compound, system, theory, net Hirshfeld charge on the La atom [e], Hirshfeld q_min(Cl) [e], most positive Hirshfeld charge on a single Cl atom [e], Hirshfeld charge on the THF ligand [e], Hirshfeld N_α − N_β for the La atom, lowest Hirshfeld spin population among the chlorine atoms
gaseous LaCl3(thf)⁺, "doublet, cation of: trichloro(tetrahydrofuran)lanthanum", ωB97X-D3(BJ), 0.96, -0.26, -0.05, 0.39, 0.01, 0.00